DFT results

Crystal; Space group; Functional; Formation energy [eV/atom]
Ni₃O₄ (nickel oxide); #65; DFT-HSE06; -1.21